First-principles data

[r2SCAN] interstitially incorporated Ge in amorphous SiO₂, energetically preferred site of each cell, arithmetic mean over cells (remark: not checked against measurements; a learned potential made the glass): trap level Et − Ev (2+/1+) = 2.24 eV, trap level Et − Ev (1+/0) = 2.93 eV
[HSE06] an adatom of Pd on free-standing monolayer 1T-PtSe2 (remark: such values missed their lab check): trap level Et − Ev (1+/0) = 0.29 eV, trap depth Ec − Et (1+/0) = 1.69 eV, ε(+1/0) − E_vac = -5.85 eV, trap level Et − Ev (0/1-) = 2.02 eV, trap depth Ec − Et (0/1-) = -0.04 eV, ε(0/-1) − E_vac = -4.12 eV
[HSE06] 4% biaxially stretched free-standing 2H-WS₂ monolayer containing one sulfur monovacancy (remark: such values missed their lab check): trap level Et − Ev (0/1-) = 1.41 eV, trap depth Ec − Et (0/1-) = -0.03 eV, ε(0/-1) − E_vac = -4.48 eV
[DD-r2SCAN] InGaZnO4 in P2/m, vacancy of O, with its cations ordered, in its lowest form at each charge (remark: its two charges lie on unlike sites or axes; not checked against measurements): trap level Et − Ev (2+/0) = 3.07 eV, pressure dependence of the (+2/0) level above EV, d(ET − EV)/dP = -37 meV/GPa, ∂(E_CBM − ε(+2/0))/∂P = 60 meV/GPa
[DD-RSH-CAM] trigonal Te in P3121, interstitial P (remark: an unsure finite-size correction; a lower state may be missing; spin-orbit coupling matters here, and is left out; this method missed its lab check): trap level Et − Ev (1+/1-) = 0.24 eV, trap depth Ec − Et (1+/1-) = 0.20 eV
[HSE06] alpha-trisilicon tetranitride, boron in an interstitial position (Bᵢ) (remark: a lower state may be missing; the guest may have taken a host atom's site; the host's gap may be too narrow; this method missed its lab check): trap level Et − Ev (2+/1+) = 2.06 eV, trap depth Ec − Et (2+/1+) = 4.08 eV, trap level Et − Ev (1+/1-) = 3.62 eV, trap depth Ec − Et (1+/1-) = 2.51 eV
[rev-vdW-DF2] manganese atom replacing zirconium in a free-standing 1T-ZrS₂ monolayer (remark: such values missed their lab check): trap level Et − Ev (2+/0) = -0.39 eV, trap depth Ec − Et (2+/0) = 1.53 eV, ε(+2/0) − E_vac = -6.99 eV
[HSE06] o-hafnium dioxide in Pca2₁, #29, hydrogen atom occupying an oxygen lattice site (H_{O}), at the 4a Wyckoff position with 4 Hf + 3 O neighbours, average distance 2.33 Å (remark: the carriers may be the host's own; the host's gap may be too narrow; this method missed its lab check): trap level Et − Ev (1+/1-) = 4.96 eV, trap depth Ec − Et (1+/1-) = 1.12 eV